{"compound": "Mn4Ni3Pd", "space_group": "Im-3m", "system": "+3% biaxial strain in the (111) plane, other dimensions held", "method": "DFT (LDA)", "mean NN distance [Å]": 2.476, "min. Ni–1NN distance [Å]": 2.476, "largest Ni–ligand distance in the first coordination shell [Å]": 2.542}
{"compound": "Hf2ZrTiN4Br4", "system": "nanosheet, under an in-plane biaxial strain of +0.75%", "method": "DFT-r2SCAN", "mean NN distance [Å]": 2.282, "thickness d from the bottommost to the topmost atom [Å]": 5.769, "min. N–1NN distance [Å]": 2.006, "largest N–ligand distance in the first coordination shell [Å]": 2.190}
{"compound": "La2O3", "space_group": "P-3m1", "system": "on the lattice of Gd2O3", "method": "DFT-PBE", "mean NN distance [Å]": 2.335, "avg. NN distance at the La site (7 neighbors) [Å]": 2.427}
{"compound": "GeTiCSn", "space_group": "P3m1", "method": "r²SCAN+rVV10", "DOS within ~0.2 eV of E_F [states/eV per atom]": 0.635, "avg. Fermi velocity v_F [10⁵ m/s]": 2.887}
{"compound": "TaTiAl10", "space_group": "P312", "method": "DFT-PBEsol", "crystallographic density D_x [g/cm^3]": 4.307, "mean NN distance [Å]": 2.785, "lattice parameter a [Å]": 4.974, "length of lattice vector c [Å]": 8.973, "avg. NN distance at the Ta site (12 neighbors) [Å]": 2.828}
{"compound": "LiMnRhO4", "space_group": "Imma", "method": "PBE+U", "formation enthalpy [eV/atom]": -1.80}
{"compound": "Cu6InSn", "space_group": "Pmm2", "method": "DFT-PBE", "DOS within ~0.2 eV of E_F [states/eV per atom]": 0.360}
{"compound": "Mg3CuO4", "space_group": "C2/m", "method": "DFT-PBEsol", "crystallographic density D_x [g/cm^3]": 4.453, "mean NN distance [Å]": 2.052, "lattice parameter a [Å]": 9.914, "b lattice parameter [Å]": 3.004, "length of lattice vector c [Å]": 5.119, "conventional unit cell angle β [°]": 101.3}
{"compound": "Sr3MgO4", "space_group": "P4/mmm", "method": "DFT-PBEsol", "formation enthalpy [eV/atom]": -2.64}
{"compound": "Be3ZnS2Se2", "space_group": "P3m1", "method": "DFT (LDA)", "average electron effective mass [m0]": 0.27}
{"compound": "Ga2In3YN6", "space_group": "Amm2", "method": "DFT-PBE", "calculated band-gap energy [eV]": 0.21}
{"compound": "Co2ZrPt2", "space_group": "I4/mmm", "method": "AM05", "density of states at the Fermi level [states/eV per atom]": 0.860, "spin polarisation in the vicinity of the Fermi level [%]": -50.90, "maximum site-projected spin moment [μ_B]": 1.595}